ωB97M-V//ωB97X-D3(BJ) predicts that the gas-phase ion-pair formation e⁻ + Ru(CO)2(CNMe) → Ru(CO)(CNMe)⁻ + CO⁺ + e⁻ (CNMe: methyl isocyanide) (remark: not checked against measurements; unsure, as CCSD(T) disagrees) has a thermodynamic threshold (T = 0 K) of 15.23 eV.

B2GP-PLYP-D3(BJ)//ωB97X-D3(BJ) gives the gas-phase ion-pair formation e⁻ + TiCl3(OtBu) → TiCl2(OtBu)⁺ + Cl⁻ + e⁻ (remark: not checked against measurements) a thermodynamic threshold (T = 0 K) of 8.33 eV.

r2SCAN-D4//ωB97X-D3(BJ) predicts that the gas-phase ion-pair formation e⁻ + Zr(iPr)Cl3 → Zr(iPr)Cl2⁺ + Cl⁻ + e⁻ (remark: not checked against measurements) has a thermodynamic threshold (T = 0 K) of 8.03 eV.

CCSD(T)//ωB97X-D3(BJ) gives the gas-phase dissociative ionization e⁻ + GeMe2(NH2) → GeMe(NH2)⁺ + CH3 + 2 e⁻ (remark: not checked against measurements) a thermodynamic threshold (T = 0 K) of 9.69 eV.

CCSD(T)//ωB97X-D3(BJ) predicts that the gas-phase ion-pair formation e⁻ + BMe(NH2) → B(NH2)⁺ + CH3⁻ + e⁻ (remark: not checked against measurements) has a thermodynamic threshold (T = 0 K) of 11.84 eV.

ωB97M-V//ωB97X-D3(BJ) predicts that the gas-phase dissociative electron attachment e⁻ + NHMe → NMe + H⁻ (parent molecule: methylaminyl radical) (remark: not checked against measurements) has a thermodynamic threshold (T = 0 K) of 2.81 eV.

PBE0-D3(BJ)//ωB97X-D3(BJ) gives the gas-phase dissociative electron attachment e⁻ + Ir(C5Me5)(CO)2 → Ir(CO)2⁻ + C5Me5 (remark: not checked against measurements) a thermodynamic threshold (T = 0 K) of 2.10 eV.

ωB97M-V//ωB97X-D3(BJ) predicts that the gas-phase dissociative electron attachment e⁻ + RhH(PF3)2 → Rh(PF3)2⁻ + H (remark: not checked against measurements) has a thermodynamic threshold (T = 0 K) of 0.37 eV.

CCSD(T)//ωB97X-D3(BJ) predicts that gas-phase negative ion formation via e⁻ + HfCl2Br2 → HfClBr2⁻ + Cl (remark: not checked against measurements) has a thermodynamic threshold (T = 0 K) of 3.71 eV.

ωB97M-V//ωB97X-D3(BJ) gives dissociative electron ionisation of isolated CF3CH2CF3 to CF3CHCF3⁺ + H + 2e⁻ (cation rearranged) (parent molecule: 1,1,1,3,3,3-hexafluoropropane) a thermodynamic threshold (T = 0 K) of 13.74 eV.

ωB97M-V//ωB97X-D3(BJ) gives the electron-induced dipolar dissociation of gaseous GaBr2I into Br⁻ and GaBrI⁺ (remark: not checked against measurements) a thermodynamic threshold (T = 0 K) of 7.73 eV.

B2GP-PLYP-D3(BJ)//ωB97X-D3(BJ) gives the electron-induced dipolar dissociation of gaseous WHCl into Cl⁻ and WH⁺ (remark: not checked against measurements) a thermodynamic threshold (T = 0 K) of 8.83 eV.

ωB97M-V//ωB97X-D3(BJ) gives the gas-phase dissociative ionization e⁻ + InMe(NEt2) → In(NEt2)⁺ + CH3 + 2 e⁻ (remark: not checked against measurements) a thermodynamic threshold (T = 0 K) of 7.53 eV.

r2SCAN-D4//ωB97X-D3(BJ) gives the gas-phase dissociative ionization e⁻ + MoO2(OH)2 → MoO2(OH)⁺ + OH + 2 e⁻ (remark: not checked against measurements) a thermodynamic threshold (T = 0 K) of 13.55 eV.

B2GP-PLYP-D3(BJ)//ωB97X-D3(BJ) gives the gas-phase ion-pair formation e⁻ + GaMe2(SiCl3) → GaMe2⁺ + SiCl3⁻ + e⁻ (remark: not checked against measurements) a thermodynamic threshold (T = 0 K) of 6.17 eV.

B2GP-PLYP-D3(BJ)//ωB97X-D3(BJ) gives the gas-phase dissociative ionization e⁻ + Cu(acac) → Cu + acac⁺ (rearranged) + 2 e⁻ (acac: acetylacetonato) (remark: not checked against measurements) a thermodynamic threshold (T = 0 K) of 11.84 eV.

PBE0-D3(BJ)//ωB97X-D3(BJ) gives the gas-phase ion-pair formation e⁻ + FeCpCl → FeCp⁺ + Cl⁻ + e⁻ (remark: not checked against measurements) a thermodynamic threshold (T = 0 K) of 7.83 eV.

PBE0-D3(BJ)//ωB97X-D3(BJ) gives the gas-phase dissociative electron attachment e⁻ + W(NtBu)(NMe2) → W(NtBu)⁻ + NMe2 (remark: not checked against measurements; a ground state's spin is unsure) a thermodynamic threshold (T = 0 K) of 2.96 eV.

CCSD(T)//ωB97X-D3(BJ) gives the dissociative (e,2e) reaction of gas-phase HfF3 leading to neutral HfF2 and the F⁺ ion (remark: not checked against measurements; the spin-orbit correction may lower a closed shell slightly too much) a thermodynamic threshold (T = 0 K) of 23.87 eV.

ωB97M-V//ωB97X-D3(BJ) predicts that dissociative electron attachment to gas-phase C2F5Cl yielding F⁻ and CF3CFCl (parent molecule: chloropentafluoroethane) (remark: not checked against measurements) has a thermodynamic threshold (T = 0 K) of 1.65 eV.

B2GP-PLYP-D3(BJ)//ωB97X-D3(BJ) gives the gas-phase dissociative ionization e⁻ + LiI → Li⁺ + I + 2 e⁻ (remark: not checked against measurements) a thermodynamic threshold (T = 0 K) of 8.91 eV.

PBE0-D3(BJ)//ωB97X-D3(BJ) predicts that the dissociative (e,2e) reaction of gas-phase AlF2I leading to neutral AlFI and the F⁺ ion (remark: not checked against measurements) has a thermodynamic threshold (T = 0 K) of 23.70 eV.

PBE0-D3(BJ)//ωB97X-D3(BJ) gives dissociative electron attachment to gas-phase CFClBr yielding Br⁻ and CFCl (remark: not checked against measurements) a thermodynamic threshold (T = 0 K) of -1.12 eV.

PBE0-D3(BJ)//ωB97X-D3(BJ) gives the gas-phase electron-impact dissociative ionization SnH3(NH2) + e⁻ → NH2⁺ + SnH3 + 2e⁻ (remark: not checked against measurements) a thermodynamic threshold (T = 0 K) of 14.11 eV.